r²SCAN predicts that Ho4Si2O7S3 (space group I41/amd) has an E_form of -3.19 eV atom⁻¹. r²SCAN gives RbCoPuS3 (space group Cmcm) a magnetic moment of 0.00 μB/atom. r²SCAN predicts that CaZnSnO4 (space group Imma) has a hole effective mass along a of 0.79 m_e, a hole eff. mass (b direction) of 14 m_e and a hole eff. mass (c direction) of 39 m_e. r²SCAN gives L21 Co2MnGa an average Bader charge of Co of -0.37 e, an average Bader charge of Mn of 0.53 e and an average Bader charge of Ga of 0.21 e. r²SCAN predicts that monoclinic TiPd2Au4 (space group C2/m) has an E_form of -0.34 eV atom⁻¹. r²SCAN gives tetragonal Fe4CoRhSi2 (space group P-4m2) an E_form of -0.36 eV atom⁻¹. r²SCAN gives ZnHfN2 (space group P3m1) an E_above_hull of 0.0 meV/atom, an E_coh per atom of 5.53 eV atom⁻¹, a theoretical density of 9.37 g/cm3 and a SOC-corrected formation energy of -1.173 eV atom⁻¹. HSE gives monoclinic PbPdF5 (space group C2/c) a calculated direct band gap of 3.09 eV.